First-principles data

## antifluorite Na<sub>2</sub>O, [001]–[110] shear strain: +4.5%
HSE06@PBE results
theoretical band gap: 3.46 eV